We ran LDA on the (100) surface plane of uranium thallium selenide (U₂TlSe₆) in Immm, #71 (7.8 Å film) (remark: doubtful: it includes the strain energy of another functional's geometry) and found that its E_surf is 0.98 J/m^2.
We ran r2SCAN+SOC on the (010) surface plane of FrAsH in C2/m, #12 (5.7 Å film) (remark: doubtful: it includes the strain energy of another functional's geometry) and found that its E_surf is 0.26 J/m^2.
We ran HSE06 on the (100) surface plane of hafnium titanium carbide (HfTi₄C₅) in C2/m, #12 (8.9 Å film) (remark: doubtful: it includes the strain energy of another functional's geometry) and found that its E_surf is 4.27 J/m^2.
We ran r2SCAN on the (110) surface plane of intermetallic Ta₂MoCo in P4/mmm, #123 (8.9 Å film) and found that its E_surf is 2.57 J/m^2.
We ran PET-OMAD-S (machine-learned potential) on the (112̄0) surface plane of Hf₂AsP in R3m, #160 (9.1 Å film) and found that its E_surf is 1.81 J/m^2.
When the (112̄0) surface plane of sodium fluoride (NaF₃) in R3̄m, #166 (5.6 Å film) is calculated with PBEsol, the E_surf is 0.24 J/m^2.
When the (101̄0) surface plane of calcium palladium aluminum germanide (Ca₃PdAl₃Ge₂) in P6̄2m, #189 (18.0 Å film) is calculated with PBEsol, the E_surf is 1.14 J/m^2.
We ran HSE06 on the (100) surface of PtAuCuIn in I-4m2 (8.0 Å film) (remark: doubtful: it includes the strain energy of another functional's geometry) and found that its E_surf is 1.21 J/m^2.
We ran HSE06 on the (311) surface of L12 MnNi3 in Pm-3m (5.3 Å film) (remark: doubtful: it includes the strain energy of another functional's geometry) and found that its E_surf is 2.00 J/m^2.
When the (101̄0) surface plane of intermetallic YPdZn in P6̄2m, #189 (6.2 Å film) is calculated with r2SCAN, the E_surf is 1.41 J/m^2.
When the (0001) surface plane of intermetallic Sr₃Bi₂ in R3̄c, #167 (10.8 Å film) is calculated with HSE06, the E_surf is 0.44 J/m^2.
When the (001) surface plane of manganese telluride (MnTe₂) in Pa3̄, #205 (6.3 Å film) is calculated with PBEsol, the E_surf is 0.50 J/m^2.
When the (100) surface plane of intermetallic Zr₄PtGa in I422, #97 (6.7 Å film) is calculated with PET-OMat-S (machine-learned potential), the E_surf is 1.71 J/m^2.
When the (10-10) surface of TaMo5 in P-3m1 (3.9 Å film) is calculated with PBEsol, the E_surf is 3.27 J/m^2.
We ran PBEsol on the (112̄0) surface plane of intermetallic FePtPdNi in R3m, #160 (4.0 Å film) and found that its E_surf is 2.24 J/m^2.
When the (001) surface of Ag2S in P212121 (10.6 Å film) is calculated with r2SCAN, the E_surf is 0.45 J/m^2.